Computed values

According to r²SCAN+rVV10, the ZnIn<sub>2</sub>GeN<sub>4</sub> (110) surface (I-42m) (remark: from the mean of two faces 0.9 eV apart) has an electron affinity χ from a semilocal functional of 5.02 eV and a semilocal ionisation potential IP = E<sub>vac</sub> − E<sub>V</sub> of 5.78 eV.
According to r²SCAN+rVV10, the Bi<sub>2</sub>AsS<sub>2</sub> (20-1) surface (C2/m) has an electron affinity χ from a semilocal functional of 3.79 eV and a semilocal ionisation potential IP = E<sub>vac</sub> − E<sub>V</sub> of 4.19 eV.